DFT results

Task: estimate the r2SCAN result for MnTh2N4 (I4/mmm).
Answer: distance to the next valence band of its spin 0.21 eV

Task: estimate the r2SCAN+rVV10 result for Fr2TlLaCl6 (Fm-3m).
Answer: nearest neighbours (La–Cl) 2.76 Å, nearest neighbours (Tl–Cl) 3.02 Å and nearest neighbours (Fr–Cl) 4.08 Å

Task: estimate the r2SCAN result for PdPt14Cu (Amm2).
Answer: mean Bader charge (Pd) 0.12 e, mean Bader charge (Pt) -0.04 e and mean Bader charge (Cu) 0.47 e

Task: estimate the r2SCAN+rVV10 result for AgIn4SbSe8 (R3m).
Answer: shear modulus 13.2 GPa, Young's modulus 36.8 GPa, Poisson ratio 0.40, density 5.85 g/cm³, hydrostatic bulk modulus 59.5 GPa and universal anisotropy index 2.6

Task: estimate the r2SCAN result for CeNiRu2B2 (Cmmm).
Answer: mean Bader charge (Ce) 1.39 e, mean Bader charge (Ni) -0.12 e, mean Bader charge (Ru) -0.30 e and mean Bader charge (B) -0.33 e

Q: What does r2SCAN+U give for MnRhVO6 (P-31c)?
A: The hole mass (in the ab plane) is 4.8 m_e and the hole mass (along c) is 3.3 m_e.

Task: estimate the r2SCAN result for Sc6PtAl5 (Cmmm).
Answer: mean Bader basin volume (Sc) 12.0 Å³, mean Bader basin volume (Pt) 30.7 Å³ and mean Bader basin volume (Al) 24.9 Å³

Q: What does HSE06 give for KHoSiS4 (P21) (remark: 4f levels left out)?
A: The computed least direct gap is 3.95 eV.